Calculated properties

crystal, symmetry, case, theory, remark, E_surf [J/m^2]
Tl2ZnF4(100), "I4/mmm, No. 139", 4.1 Å film, r2SCAN+SOC, -, 0.3
SnSi3C2Ge2, Fmm2, "(110) surface, 7.4 Å film", MACE-MPA-0 (machine-learned potential), -, 1.2
CsYSnCl6(11-20), "P312, No. 149", 3.6 Å film, SevenNet-0 (machine-learned potential), -, 0.1
KScRu2O6(100), "Imm2, No. 44", 8.4 Å film, SevenNet-l3i5 (machine-learned potential), -, 0.8
Y3CuAl3Si2(10-10), "P-62m, No. 189", 5.9 Å film, HSE06, doubtful: it includes the strain energy of another functional's geometry, 1.3
IrPd3As8(0001), "R-3, No. 148", 3.5 Å film, r2SCAN+SOC, doubtful: it includes the strain energy of another functional's geometry, 0.9
Ag2Cu2In(10-11), "R-3m, No. 166", 10.0 Å film, HSE06, doubtful: it includes the strain energy of another functional's geometry, 0.5
Ru2PtNi(11-20), "R3m, No. 160", 4.0 Å film, PBEsol, -, 2.8
ZrSi2O6, C2/c, "(001) surface, 7.6 Å film", r2SCAN+rVV10, -, 1.8
YCuOSe, P4/nmm, "(100) surface, 3.8 Å film", WC, doubtful: it includes the strain energy of another functional's geometry, 0.9
HfRhPdSn(110), "F-43m, No. 216", 4.6 Å film, HSE06, doubtful: it includes the strain energy of another functional's geometry, 1.3
Ti4FeNi(010), "Cmmm, No. 65", 14.3 Å film, HSE06, doubtful: it includes the strain energy of another functional's geometry, 1.6
TiVO4(100), "Pmma, No. 51", 3.8 Å film, HSE06, doubtful: it includes the strain energy of another functional's geometry, 0.5
Cu8In, I4/mmm, "(100) surface, 11.6 Å film", r2SCAN+D3(BJ), -, 2.1
CaRuSn(100), "P4/nmm, No. 129", 13.5 Å film, BLYP, doubtful: it includes the strain energy of another functional's geometry, 0.8
TiVC(100), "I-4m2, No. 119", 4.1 Å film, MACE-MPA-0 (machine-learned potential), -, 2.1
Nb2CoSi2, C2/m, "(010) surface, 7.3 Å film", r²SCAN, -, 2.9
BaSrAl2(110), "Cmcm, No. 63", 8.8 Å film, HSE06, doubtful: it includes the strain energy of another functional's geometry, 0.7
Mg5Rh6Bi(010), "Cmmm, No. 65", 13.2 Å film, HSE06, doubtful: it includes the strain energy of another functional's geometry, 1.8
LuMn2Ge2, I4/mmm, "(100) surface, 3.8 Å film", r²SCAN, doubtful, 1.4
Cs2CaCd2S4(010), "C2/m, No. 12", 8.4 Å film, r2SCAN+D3(BJ), -, 0.7
Ge2SnTe4, C2/m, "(110) surface, 11.6 Å film", MS1, doubtful: it includes the strain energy of another functional's geometry, 0.2
Pt4Cu3Al(100), "C2/m, No. 12", 5.9 Å film, r²SCAN, -, 2.0
HfTaAu, P4/nmm, "(100) surface, 10.3 Å film", PBEsol, -, 2.3
tetragonal CePdAl3(100), -, 4.3 Å film, r²SCAN, -, 1.5
Co3Pd, Pm-3m, "(111) surface, 8.3 Å film", r²SCAN, -, 1.9
SrCaAg(010), "C2/m, No. 12", 8.7 Å film, PET-OMat-S (machine-learned potential), -, 0.4
Sb4Se3Te3(010), "Immm, No. 71", 6.0 Å film, HISS, doubtful: it includes the strain energy of another functional's geometry, 0.1
UReB4, Cmmm, "(010) surface, 4.6 Å film", LDA+SOC, doubtful: it includes the strain energy of another functional's geometry, 3.3
Nb2MoGe6(001), "C222, No. 21", 6.7 Å film, PBEsol, -, 1.9
Sr2VN3(001), "C2/c, No. 15", 18.3 Å film, r2SCAN+rVV10, -, 1.2
MnNiSn, F-43m, "(110) surface, 10.2 Å film", PBEsol, -, 1.6